- silicon-I, substitutional cobalt atom, net spin 1 μB at charge 0 and 2 μB at charge -1: HSE06 (remark: may be a broken-symmetry spin state) mass-weighted displacement ΔQ between the charge states (0/-1) 1.70 amu^½ Å, largest displacement of an atom between the charge states (0/-1) 0.10 Å
- 4H-silicon carbide, gold-for-silicon substitution, on the hexagonal site of Si, net spin 1 μB at charge -2 and 0 μB at charge -3: HSE06 mass-weighted displacement ΔQ between the charge states (-2/-3) 0.59 amu^½ Å, largest displacement of an atom between the charge states (-2/-3) 0.05 Å
- wurtzite gallium(III) nitride in P6₃mc, No. 186, rhenium-for-gallium substitution, net spin 0 μB at charge +4 and 1 μB at charge +3: HISS (remark: an unsure charge correction) mass-weighted displacement ΔQ between the charge states (+4/+3) 1.51 amu^½ Å, largest displacement of an atom between the charge states (+4/+3) 0.07 Å
- interstitial H near the interface of amorphous HfO2 on amorphous InGa3Zn2O8, 1.4 Å into the amorphous InGa3Zn2O8 from interface 1, bonded to 1 O at charge +1, bonded to 1 In + 1 Zn at charge -1: HSE06 (remark: one site in one model; one charge is only metastable; this method missed its lab check; includes rebonding) mass-weighted displacement ΔQ between the charge states (+1/0) 8.3 amu^½ Å
- monoclinic hafnium dioxide in P2₁/c, No. 14, phosphorus-for-oxygen substitution, on the O site with 3 Hf neighbours at a mean 2.08 Å, net spin 0 μB at charge +7 and 1 μB at charge +6: HISS (remark: it has rearranged away from the named sites; one charge is never the lowest (negative U); an unsure charge correction) mass-weighted displacement ΔQ between the charge states (+7/+6) 3.87 amu^½ Å, largest displacement of an atom between the charge states (+7/+6) 0.52 Å
- A-lanthanum(III) oxide, manganese-for-lanthanum substitution, net spin 1 μB at charge +3 and 2 μB at charge +2: r2SCAN (remark: the spin is unsure; may be a broken-symmetry spin state; one charge would lose its carrier to a band) mass-weighted displacement ΔQ between the charge states (+3/+2) 2.35 amu^½ Å, largest displacement of an atom between the charge states (+3/+2) 0.20 Å
- β-silicon nitride in P6₃/m, No. 176, palladium-for-silicon substitution, net spin 2 μB at charge 0 and 3 μB at charge -1: HSE06 (remark: the spin is unsure) mass-weighted displacement ΔQ between the charge states (0/-1) 2.06 amu^½ Å, largest displacement of an atom between the charge states (0/-1) 0.17 Å
- zincblende gallium(III) phosphide, oxygen-for-phosphorus substitution, net spin 1 μB at charge 0 and 0 μB at charge -1: r2SCAN mass-weighted displacement ΔQ between the charge states (0/-1) 8.33 amu^½ Å, largest displacement of an atom between the charge states (0/-1) 0.71 Å
- IGZO in P2/m, No. 10, vacancy–silicon complex (v_O–Si_Ga), with its cations ordered, on the O site with 1 Ga + 3 In neighbours at a mean 2.15 Å, net spin 0 μB at charge +3 and 1 μB at charge +2: DD-r2SCAN (remark: one charge is never the lowest (negative U); the pair isn't bound at some charges) mass-weighted displacement ΔQ between the charge states (+3/+2) 3.73 amu^½ Å, largest displacement of an atom between the charge states (+3/+2) 0.18 Å
- diamond-cubic germanium in Fd3̄m, No. 227, substitutional gold atom, net spin 0 μB at charge -1 and 1 μB at charge -2: r2SCAN (remark: the spin is unsure; one charge would lose its carrier to a band) mass-weighted displacement ΔQ between the charge states (-1/-2) 2.12 amu^½ Å, largest displacement of an atom between the charge states (-1/-2) 0.07 Å
- α-quartz SiO2 in P3221, Sn on Si's site next to a vacancy of O, net spin 1 μB at charge -1 and 0 μB at charge -2: HISS (remark: the same atoms are lower as another defect) mass-weighted displacement ΔQ between the charge states (-1/-2) 4.16 amu^½ Å, largest displacement of an atom between the charge states (-1/-2) 0.42 Å
- H interstitial near the nitrided SiO₂/4H-SiC interface on the polar faces, 1.2 Å into the amorphous SiO2 from interface 2, the C face, (000-1), of 4H-SiC against nitrided SiO2, bonded to 1 N at charge +1, bonded to 1 O at charge -1: HSE06 (remark: one site in one model; a metastable level; the H stays a proton, with its electrons on the stack's own atoms; its depth differs with its charge; this method missed its lab check; includes rebonding) mass-weighted displacement ΔQ between the charge states (+1/0) 6.2 amu^½ Å